Simulation summary

r2SCAN run on Re impurity at the bcc-Mo Σ11(113)[1-10] STGB, solute coverage of one atom per 0.99 nm² (remark: this method missed its lab check) finished: min E_seg vs. substitutional solute in bulk Mo (E_seg < 0: segregation favored) = -0.47 eV